Computed values

perovskite VKF3 was studied in r2SCAN+U and HSE06, where its static dielectric constant κ equals 7.1.
Within DFT (r2SCAN), AlK3O3 in C2/m is found to have a static dielectric constant κ of 7.8.
Mo2K2O7 in P-1 was studied in DFT (r2SCAN), where its static dielectric constant κ equals 10.4. Experimentally, it has a static permittivity of 7.5 (ceramic, microwave, conventionally sintered).
Mo2Tl3LiO8 in P6_3mc was studied in DFT (r2SCAN), where its static dielectric constant κ equals 23.9.
MoBaF5 in C2/c was studied in r2SCAN+U and HSE06, where its static dielectric constant κ equals 5.4.
Within DFT (r2SCAN), half-Heusler RuNbSb in F-43m is found to have a static dielectric constant κ of 34.9.
Within r2SCAN+U and HSE06, Mn3SiO4F2 in Pnma is found to have a static dielectric constant κ of 8.8.
Within r2SCAN+U and HSE06, CrAgF6 in P-1 is found to have a static dielectric constant κ of 7.0.
Mn3P2O8 in P2_1/c was studied in r2SCAN+U and HSE06, where its static dielectric constant κ equals 10.2.
Within r2SCAN and HSE06, Na3EuC3O9 in Ama2 is found to have a static dielectric constant κ of 7.3.
MnLaO4 in P2_1/c was studied in r2SCAN+U and HSE06, where its static dielectric constant κ equals 17.7.
CrO2F2 in P21/c was studied in r2SCAN and r2SCAN+rVV10, where its static dielectric constant κ equals 5.3.
Within r2SCAN+U and HSE06, MnBa2B6O12 in R-3 is found to have a static dielectric constant κ of 7.6.
Within r2SCAN+U+rVV10 and HSE06, NH4FePO4·H2O in Pc is found to have a static dielectric constant κ of 7.3.
Within r2SCAN+U and HSE06, Mg3MnO8B2 in C2/m is found to have a static dielectric constant κ of 9.9.
CuO in P4_2/mmc was studied in r2SCAN and PBEsol+U, where its static dielectric constant κ equals 10.8. In the lab, CuO (melaconite, C2/c) shows a static permittivity of 18.1 (298 K).
Within r2SCAN+U and HSE06, In2Mn2O7 in Fd-3m is found to have a static dielectric constant κ of 20.2.
Within r2SCAN+rVV10 and PBEsol+U, VIn2Te4 in P-3m1 is found to have a static dielectric constant κ of 12.1.
Within r2SCAN and r2SCAN+rVV10, PtK2Se2 in Immm is found to have a static dielectric constant κ of 8.6.
Cr2F5 in C2/c was studied in r2SCAN+U and HSE06, where its static dielectric constant κ equals 5.4.
CdBr2 in R-3m was studied in r2SCAN and r2SCAN+rVV10, where its static dielectric constant κ equals 7.5. As measured, CdBr2 (C19, R-3m) has a static permittivity of 8.6.
BaInAlTe4 in P4/nbm was studied in r2SCAN and r2SCAN+rVV10, where its static dielectric constant κ equals 10.1.
Tm2Si2O7 in C2/m was studied in DFT (r2SCAN), where its static dielectric constant κ equals 8.4.
Mo7La7O30 in R-3 was studied in PBEsol+U, where its static dielectric constant κ equals 28.9.